| compound | symmetry | method | remark | heat of formation [eV atom⁻¹] |
|---|---|---|---|---|
| cubic AgCaSrP | F-43m | HSE06 | - | -0.64 |
| tetragonal In2Al2AsBi3 | P-4m2 | TM | - | 0.10 |
| hexagonal Ni2Nd2GeSi | P-6m2 | r²SCAN | - | -0.73 |
| Al2Si2SO5 | Cm | LAK | - | -2.55 |
| SrSnN2O8 | C2/m | r²SCAN | - | -0.90 |
| CuGeAsTe | R3m | HSE06 | - | -0.08 |
| tetragonal Zn2Hg2BeSe5 | I-4m2 | mBEEF | - | -0.51 |
| YScInN3 | Imm2 | vdW-DF-cx | doubtful: it includes the strain energy of another functional's geometry | -1.29 |
| cubic Sn3BaTe4 | Pm-3m | PET-OMAD-S (machine-learned potential) | - | -0.59 |
| ZrTa2CN2 | I4mm | PET-MAD-S 1.6 (machine-learned potential) | - | -1.24 |
| trigonal ZnCd2MgSe4 | P3m1 | HSE06 | doubtful: it includes the strain energy of another functional's geometry | -0.93 |
| orthorhombic Ca3SeSi3 | Cmmm | vdW-DF-C09 | - | -0.48 |